Computed values

Task: estimate the TASK result for a film, in (100) orientation, of CaScSe<sub>2</sub> (about 8 Å thick ({110} on the underlying cubic axes)).
Answer: electronic DOS in a window of about ±0.2 eV centered on the Fermi energy 0.339 states/eV per atom

Q: What does r2SCAN give for BaAu<sub>3</sub>Ge (C2/m)?
A: The lattice parameter a is 9.227 Å, the cell parameter along the b axis is 9.261 Å and the c is 5.501 Å.

Q: What does r2SCAN+D3(BJ)-ATM give for a neutral As-on-Sb antisite in In<sub>4</sub>PAsSb<sub>2</sub> (I-42m) (32-atom cell, from the pure elements)?
A: The ΔE<sub>f</sub> is -0.38 eV.

Task: estimate the PBEsol result for AuCuIn (I4mm).
Answer: electronic DOS in a window of about ±0.4 eV centered on the Fermi energy 0.306 states/eV per atom